DFT results

Sc₂Pr₂BaO₇ (No. 139) | r²SCAN | largest spin moment on one atom 1.819 μB
InNaAs (No. 12), +1% (001) biaxial strain | LDA | density of states within about 0.2 eV of the Fermi level 0.120 states/eV per atom
Bi2AlS4Cl (C2/m) | PBEsol | hole mass (harmonic mean over directions) 0.620 m_e | shear modulus (Hill average) 16.89 GPa | Young's modulus (Hill average) 41.67 GPa | Poisson's ratio (Hill average) 0.233 | longitudinal speed of sound in a polycrystal 2.919 km/s
ordered Ta₀.₅Nb₀.₅N (No. 164), +0.75% (11-20) biaxial strain | r²SCAN | volume 10.9 Å³ per atom
GaAgPdPt (No. 99) | PBEsol | energy of formation -0.43 eV per atom
In2ZnSiO4 (C2/m), +3% biaxial strain in the (001) plane | r²SCAN | lattice constant a 13.34 Å | lattice constant b 2.962 Å | lattice constant c 5.148 Å | density 6.370 g/cm³ | mean distance to the nearest neighbour 1.969 Å | shortest distance from In to its first shell of neighbours 2.277 Å
BaVO3 (Pm-3m) | LDA | density of states within about 0.2 eV of the Fermi level 0.337 states/eV per atom
CaCdZnSi2 (I-4m2) | RPA@r2SCAN | energy of formation -0.15 eV per atom
CuPdAsO (No. 129), +0.75% (001) biaxial strain | MS-B86bl | density of states within about 0.2 eV of the Fermi level 0.538 states/eV per atom
Ru₂FeNb₃Ti₆ (No. 65) | r2SCAN+SOC | density of states within about 0.4 eV of the Fermi level 0.799 states/eV per atom
Ca2PtAu (Amm2), -1.2% uniaxial strain along [100] | CHGNet 0.3.0 (machine-learned potential) (remark: without LO-TO splitting) | top optical phonon 153 cm⁻¹
CaFe2BiO6 (R3), no spin | PBEsol | density of states within about 0.2 eV of the Fermi level 1.275 states/eV per atom | energy relative to the ferromagnetic start 475.0 meV per Fe atom
Cd₄SnSe₂Te₃ (No. 160), at the lattice parameters of SnGe₄Se₂Te₃ | HSE06 | theoretical band gap 0.00 eV
double perovskite InNaCs₂Br₆ | WC | mean electron mass 0.31 electron masses
GeSSe (No. 24) | LDA (remark: doubtful: it includes the strain energy of another functional's geometry) | energy of formation -0.29 eV per atom
Cu₂MgCl₆ (No. 12) | HSE06 | net moment 0.22 μB per atom
Ge₂Sn₂STe₃ (No. 99) | r²SCAN | median energy of the optical transitions 1.554 eV
InTi₇N₂ (No. 225) | HSE06 | theoretical band gap 0.00 eV
ordered Hg₀.₂₅Cd₀.₇₅S (No. 160) | r²SCAN | volume 25.6 Å³ per atom
Lu₃Si₅N₉O (No. 57) | SevenNet-0 (machine-learned potential) (remark: without LO-TO splitting) | top optical phonon 1147 cm⁻¹
VPt3 (Pm-3m), +3% biaxial strain in the (001) plane | PBEsol | density of states within about 0.2 eV of the Fermi level 1.111 states/eV per atom | spin polarisation near the Fermi level 74.12 % | largest spin moment on one atom 1.396 μB | mean in-plane stress, positive in tension 9.355 GPa [observed: unstrained VPt3 (phase not stated): ordered moment = 1 μB (for V, 1.7 K, atomically ordered)]
YVO3 (Pm-3m) | r²SCAN (remark: doubtful) | net moment 0.40 μB per atom
ordered GeSe₀.₅Te₀.₅ (No. 31) | evGW0@r2SCAN | theoretical band gap 0.77 eV
PbTl₅Au₆Ba₂ (No. 6) | PBEsol | volume 25.4 Å³ per atom